AsNF2 (Cmc21) / r2SCAN+D3(BJ) / ΔH_f: -1.09 eV per atom
Nb5Al (Cmmm) / PET-MAD-S 1.6 (machine-learned potential) / ΔH_f: -0.13 eV per atom
Sn2Ge2S3Se5 (Pm) / r2SCAN+rVV10 / ΔH_f: -0.35 eV per atom
Li2TiF6 (lithium hexafluorotitanate) (P-31m) / SevenNet-0 (machine-learned potential) / ΔH_f: -3.21 eV per atom
MnFe2Ni (I4/mmm) / DFT (r2SCAN) (remark: doubtful: it includes the strain energy of another functional's geometry) / ΔH_f: 0.15 eV per atom
Pd3B (P6_322) / LAK (remark: doubtful: it includes the strain energy of another functional's geometry) / ΔH_f: -0.20 eV per atom
Nb5VCoRh (Pmm2) / DFT (r2SCAN) / ΔH_f: -0.14 eV per atom
Ca3Pd4Sn2 (C2/m) / DFT (r2SCAN) / ΔH_f: -0.78 eV per atom
Zr6FeGa2 (P-62m) / GAM / ΔH_f: -0.32 eV per atom
MgCdCuZn3O6 (P3) / DFT (r2SCAN) / ΔH_f: -1.53 eV per atom
MgBe2S3 (Cc) / hybrid DFT (HSE06) / ΔH_f: -1.25 eV per atom
LaYPt2 (Amm2) / DFT (r2SCAN) / ΔH_f: -1.30 eV per atom
Ti3Pt2NiGe3 (P3m1) / hybrid DFT (HSE06) (remark: doubtful: it includes the strain energy of another functional's geometry) / ΔH_f: -0.93 eV per atom
KTlSe2 (I4/mcm) / DFT-PBEsol / ΔH_f: -0.64 eV per atom
BaSrPd2Te2 (Pc) / hybrid DFT (HSE06) / ΔH_f: -1.41 eV per atom
Hf3NbN4 (R-3m) / DFT-PBEsol / ΔH_f: -1.70 eV per atom
TaCo8 (I4/mmm) / hybrid DFT (HSE06) (remark: doubtful: it includes the strain energy of another functional's geometry) / ΔH_f: -0.07 eV per atom
BaAg2Te2 (Pnma) / DFT (LDA) (remark: doubtful: it includes the strain energy of another functional's geometry) / ΔH_f: -0.77 eV per atom
ordered Sn0.5Si0.4Ge0.1 (Cm) / DFT-PBEsol / ΔH_f: 0.12 eV per atom
Na2TlPO4 (I-42m) / hybrid DFT (HSE06) / ΔH_f: -2.05 eV per atom
NbTe4 (P4/mcc) / BEEF-vdW / ΔH_f: -0.29 eV per atom
Na3CaTa4N8 (R-3m) / BEEF-vdW (remark: doubtful: it includes the strain energy of another functional's geometry) / ΔH_f: -0.97 eV per atom
TaMo3S4Se4 (Pm), sheet, 1 layer / DFT (LDA) (remark: doubtful: it includes the strain energy of another functional's geometry) / ΔH_f: -0.88 eV per atom
HfVSe3Te (Cm), nanosheet, 1 layer thick / DFT-PBEsol (remark: doubtful: it includes the strain energy of another functional's geometry) / ΔH_f: -0.82 eV per atom
NaLiAg4Cl6 (Cmmm) / PET-OMat-S+D3(BJ) (machine-learned potential) / ΔH_f: -1.08 eV per atom
Mg2SeI2 (R-3m) / rMS-RPBEl (remark: doubtful: it includes the strain energy of another functional's geometry) / ΔH_f: -1.10 eV per atom
Au2Ag3Cu2 (Cmmm) / DFT-PBEsol / ΔH_f: -0.01 eV per atom
Sc3IrRh2Sn3 (P-62m) / r2SCAN+SOC (remark: doubtful: it includes the strain energy of another functional's geometry) / ΔH_f: -0.87 eV per atom
SnCd3S4 (I-42m) / DFT-PBEsol / ΔH_f: -0.49 eV per atom
Zr4Pd4In2BiSb (I-4) / LAK (remark: doubtful: it includes the strain energy of another functional's geometry) / ΔH_f: -0.60 eV per atom
InSb3STe5 (Cm), nanosheet, 1 layer thick / PET-OMAD-S+D3(BJ) (machine-learned potential) / ΔH_f: -0.06 eV per atom
Ge2SeTe (P21/m), sheet, 1 layer / hybrid DFT (HSE06) (remark: doubtful: it includes the strain energy of another functional's geometry) / ΔH_f: -0.07 eV per atom